Calculated properties

[HSE06] wurtzite GaN, arsenic dopant on a nitrogen site next to an arsenic dopant on a nitrogen site, charge +1, spin 1/2, about Cs symmetry, nucleus: Ga with 2 N at 1.87 Å and 2 As at 2.29 Å, 2.29 Å from the atom with the most spin (remark: the isotropic part lacks core polarization): Fermi contact term for ⁶⁹Ga = -48.0 MHz, ⁶⁹Ga anisotropic hyperfine parameter b (A∥ = a + 2b) = 28.7 MHz
[r2SCAN on HSE06 geometries] beta-Ga₂O₃, aluminum dopant on a gallium site next to a lithium dopant on a gallium site, charge 0, spin 1, on the Ga site with 4 O at a mean 1.84 Å and the Ga site with 6 O at a mean 2.00 Å, about C1 symmetry, nucleus: Ga with 4 O at 1.81 to 1.89 Å, 1.89 Å from the atom with the most spin (remark: the isotropic part lacks core polarization; in a test radical the isotropic part was over 25% off the all-electron value): Fermi contact term for ⁶⁹Ga = -40.9 MHz, ⁶⁹Ga anisotropic hyperfine parameter b (A∥ = a + 2b) = 0.69 MHz
[HSE06] cubic GaAs, silicon dopant on an arsenic site next to an arsenic vacancy, charge +1, spin 1/2, about Cs symmetry, nucleus: Ga with 1 Si at 2.35 Å and 2 As at 2.42 Å, 4.32 Å from the atom with the most spin (remark: this charge is never the stable one; the isotropic part lacks core polarization): Fermi contact term for ⁶⁹Ga = 15.0 MHz, ⁶⁹Ga anisotropic hyperfine parameter b (A∥ = a + 2b) = 10.4 MHz